Calculated properties

Q: What does DFT (r2SCAN) give for an O atom (neighbours Zn at 1.95 Å (which has 4 O), In at 2.10 Å (5 O), In at 2.20 Å (6 O); H at 2.30 Å; 2.3 Å from the defect) at interstitial H (charge 0; as H on metal; nearest metals Zn at 1.8 Å, Zn at 2.0 Å, In at 2.3 Å, Ga at 2.7 Å and Ga at 3.1 Å) in amorphous InGaZnO4 (cooled at 270 K/ps) (remark: a learned potential made the glass; this form is never the stable one in HSE06)?
A: The l = 0 component of the spin population in the atom's PAW augmentation sphere is 0.005 electrons and the n_p↑ − n_p↓ within the atomic PAW sphere is 0.183 electrons.

Task: estimate the HSE06 on r2SCAN geometries result for a Zn atom (neighbours O at 1.89, 1.99, 2.02 and 2.04 Å; nearest metal In at 3.03 Å; 5.02 Å from the defect) at an O vacancy holding one H (charge 0; as H on metal; the missing O was bonded to 2 In and 2 Zn; nearest metals Zn at 1.9 Å, In at 2.0 Å, Zn at 2.0 Å, In at 2.5 Å and In at 3.5 Å) in amorphous phase of In-Ga-Zn-O with 2:1:3 cation stoichiometry (remark: a learned potential made the glass; it may ionize in a larger cell; this form is never the stable one in HSE06).
Answer: l = 0 component of the spin population in the atom's PAW augmentation sphere 0.006 electrons, n_p↑ − n_p↓ within the atomic PAW sphere 0.004 electrons and l = 2 spin population in the atom's PAW augmentation sphere 0.000 electrons

Task: estimate the LAK on r2SCAN geometries result for an O atom (neighbours In at 2.13 Å (which has 4 O), In at 2.14 Å (5 O), In at 2.20 Å (6 O), In at 2.23 Å (6 O); 3.53 Å from the defect) at an O vacancy holding one H (charge 0; as H on metal; the missing O was bonded to 2 In and 1 Zn; nearest metals In at 2.0 Å, In at 2.0 Å, Zn at 3.0 Å, Zn at 3.3 Å and In at 3.7 Å) in amorphous ternary oxide containing indium and zinc in a mole ratio of 2 to 1 (remark: a learned potential made the glass; it may ionize in a larger cell; this form is never the stable one in HSE06).
Answer: l = 0 component of the spin population in the atom's PAW augmentation sphere 0.005 electrons and n_p↑ − n_p↓ within the atomic PAW sphere 0.055 electrons

Q: What does DFT (r2SCAN) give for a Ga atom (neighbours O at 1.82, 1.83 and 1.85 Å; H at 1.61 Å; nearest metal Ga at 3.18 Å; 1.61 Å from the defect) at an O vacancy holding one H (charge 0; as H on metal; the missing O was bonded to 3 Ga; nearest metals Ga at 1.8 Å, In at 2.0 Å, Ga at 2.7 Å, Ga at 3.3 Å and Ga at 3.4 Å) in amorphous ternary oxide containing indium and gallium in a mole ratio of 1 to 1 (remark: a learned potential made the glass; this form is never the stable one in HSE06)?
A: The l = 0 component of the spin population in the atom's PAW augmentation sphere is 0.002 electrons, the n_p↑ − n_p↓ within the atomic PAW sphere is 0.004 electrons and the l = 2 spin population in the atom's PAW augmentation sphere is 0.001 electrons.

Task: estimate the HSE06 on r2SCAN geometries result for an In atom (neighbours O at 2.06, 2.10, 2.16, 2.24, 2.27 and 2.36 Å; nearest metal Ga at 3.15 Å; 5.46 Å from the defect) at an O vacancy (charge +1; the missing O was bonded to 1 In and 2 Ga; nearest metals Ga at 1.7 Å, In at 2.1 Å, Ga at 2.3 Å, Ga at 3.2 Å and Ga at 3.7 Å) in amorphous phase of In-Ga-Zn-O with 2:3:1 cation stoichiometry (remark: a learned potential made the glass; this form is never the stable one in HSE06).
Answer: l = 0 component of the spin population in the atom's PAW augmentation sphere 0.002 electrons, n_p↑ − n_p↓ within the atomic PAW sphere 0.001 electrons and l = 2 spin population in the atom's PAW augmentation sphere 0.001 electrons

Q: What does DFT (r2SCAN) give for a Ga atom (neighbours O at 1.82, 1.85 and 1.86 Å; nearest metal Ga at 2.90 Å; 2.0 Å from the defect) with the most spin in its sphere at an O vacancy (charge +1; the missing O was bonded to 2 Ga and 1 Zn; nearest metals Ga at 1.8 Å, Ga at 2.0 Å, Zn at 2.6 Å, Zn at 3.0 Å and Zn at 3.4 Å) in amorphous Ga-Zn oxide (Ga:Zn = 1:5) (remark: a learned potential made the glass; this form is never the stable one in HSE06)?
A: The l = 0 component of the spin population in the atom's PAW augmentation sphere is 0.041 electrons, the n_p↑ − n_p↓ within the atomic PAW sphere is 0.069 electrons and the l = 2 spin population in the atom's PAW augmentation sphere is 0.013 electrons.

Q: What does DFT (r2SCAN) give for an O atom (neighbours In at 2.10 Å (which has 4 O), In at 2.12 Å (4 O), In at 2.27 Å (6 O), In at 2.36 Å (6 O); 2.73 Å from the defect) at an O vacancy (charge +1; the missing O was bonded to 4 In; nearest metals In at 1.8 Å, In at 2.1 Å, In at 2.2 Å, In at 2.6 Å and In at 3.6 Å) in amorphous phase of In-Ga-Zn-O with 4:1:1 cation stoichiometry (remark: a learned potential made the glass; this form is never the stable one in HSE06)?
A: The l = 0 component of the spin population in the atom's PAW augmentation sphere is 0.007 electrons and the n_p↑ − n_p↓ within the atomic PAW sphere is 0.064 electrons.

Task: estimate the DFT (r2SCAN) result for a Zn atom (neighbours O at 1.90, 1.97, 2.00 and 2.17 Å; nearest metal Zn at 2.95 Å; 4.84 Å from the defect) at an O vacancy (charge +1; the missing O was bonded to 1 In, 1 Ga and 1 Zn; nearest metals Ga at 1.8 Å, Zn at 2.1 Å, In at 2.4 Å, Zn at 3.3 Å and Zn at 3.8 Å) in amorphous phase of In-Ga-Zn-O with 5:1:6 cation stoichiometry (remark: a learned potential made the glass; it may ionize in a larger cell; this form is never the stable one in HSE06).
Answer: l = 0 component of the spin population in the atom's PAW augmentation sphere 0.004 electrons, n_p↑ − n_p↓ within the atomic PAW sphere 0.004 electrons and l = 2 spin population in the atom's PAW augmentation sphere 0.002 electrons